DFT results

At the HSE06 level, Mn₂Ti₃Sb(PO₄)₆ in R3 shows a calculated band gap of 1.91 eV.
At the HSE06 level, CsPdRhF6 in Imma shows a calculated band gap of 3.11 eV.
According to r2SCAN, Ir in P6₃/mmc has a reflectance (450 nm) of 72 %, a reflectance (550 nm) of 74 %, a reflectance (633 nm) of 79 % and a reflectance (650 nm) of 79 %.
At the r2SCAN level, Mg₄IrPdGe₂ in P6̄m2 shows an interband ε2 (3 eV) of 12 and an interband ε2 (5 eV) of 7.4.